[RPA@r2SCAN] TaPt intermetallic in P4/mmm, no. 123: E_f = -0.7 eV atom⁻¹
[r²SCAN] TiTa2B4 in Immm: intrinsic resistivity at 300 K = 9 uOhm cm